DFT results

orthorhombic Ni₄Ru (space group Immm), (001) slab, film thickness 12.4 Å; DFT-PBEsol; E_vac − EF 4.3 eV
rhombohedral MgS₂Sc (space group R3̄m), (112̄0) slab, film thickness 10.8 Å; DFT-HSE06; E_vac − EF 3.1 eV
tetragonal As₂Co₂Zr (space group P4/nmm), (100) slab, film thickness 7.9 Å; DFT-PBEsol; E_vac − EF 4.5 eV
tetragonal IrRh₄ (space group I4/m), (110) slab, film thickness 12.7 Å; DFT-HSE06; E_vac − EF 4.6 eV
monoclinic AlLaZn (space group C2/m), (110) slab, film thickness 11.8 Å; DFT-PBEsol; E_vac − EF 3.2 eV
trigonal As₂C₂HfTa₃ (space group P3m1), (112̄0) slab, film thickness 6.6 Å; rev-vdW-DF2; E_vac − EF 4.4 eV
Ga₂NY₄, (001) thin film, thickness ≈ 15 Å, indices referred to the ordered cell; DFT-r2SCAN; E_vac − EF 2.8 eV
trigonal Ni₂Se₃Sn (space group P3̄m1), (0001) slab, film thickness 15.2 Å; WC; E_vac − EF 4.6 eV
hexagonal Al₂Rh (space group P6̄2m), (101̄0) slab, film thickness 18.4 Å; DFT-PBEsol; E_vac − EF 4.6 eV
OSbSe, Te_{Sb} defect in a sheet, substitution level 1/10; DFT-PBEsol; E_vac − EF 4.8 eV
monoclinic CuNiO₂ (space group C2/m), (100) slab, film thickness 12.1 Å; TASK (remark: doubtful); E_vac − EF 4.2 eV
monoclinic Bi₂In₃Sr₂ (space group C2/m), (100) slab, film thickness 5.6 Å; MS1 (remark: doubtful); E_vac − EF 3.3 eV
HfZr2Rh3, (001) film, about 15 Å thick (on the ordered crystal's own axes), with Ni for the outermost Rh; DFT-PBEsol; E_vac − EF 3.5 eV
tetragonal GeScSe (space group P4/nmm), (100) slab, film thickness 9.2 Å; DFT-r2SCAN; E_vac − EF 4.2 eV
rhombohedral MgPd₄Sc₂Sn (space group R3̄m), (112̄0) slab, film thickness 9.1 Å; WC; E_vac − EF 3.6 eV
orthorhombic AlHf₂Nb (space group Cmcm), (010) slab, film thickness 4.9 Å; DFT-PBEsol; E_vac − EF 3.5 eV
tetragonal B₂CrW (space group I4₁md), (100) slab, film thickness 6.0 Å; DFT-HSE06; E_vac − EF 4.6 eV
rhombohedral Ga₄LaNiRu₂ (space group R3̄m), (101̄0) slab, film thickness 3.6 Å; HSE12s; E_vac − EF 3.7 eV
orthorhombic CoITe (space group Pmmn), free-standing 2D crystal, 3 layers thick; GAM; E_vac − EF 5.0 eV
Au₂Cu₃, (001) thin film, approximately 15 Å thick, with Pd on the outermost Au sites; DFT-PBEsol; E_vac − EF 4.7 eV
Zr4CoAg (space group P4/mcc), (101) surface, 8.3 Å film; GAM; E_vac − EF 3.4 eV
HfSTe, free-standing 2D crystal; DFT-PBEsol; E_vac − EF 4.9 eV
hexagonal CMo₂N₂Ta (space group P6̄m2), (112̄0) slab, film thickness 8.7 Å; DFT-HSE06; E_vac − EF 4.5 eV
GaHf₂Ni₂, (101) thin film, approximately 12 Å thick, indexed in the ordered unit cell, with Co on the outermost Ni sites; DFT-r2SCAN; E_vac − EF 3.6 eV